DFT results

HfN (space group Fm-3m), C bound to the Hf vacancy
functional: r2SCAN+rVV10 on rescaled r2SCAN geometries
remark: not checked against measurements
log₁₀ c_v for 50% C trapping at 100 °C (c_v in vacancies per host atom): -10.1
log₁₀ c_v for 50% C trapping at 400 °C (c_v in vacancies per host atom): -5.5
log₁₀ c_v for 50% C trapping at 800 °C (c_v in vacancies per host atom): -3.3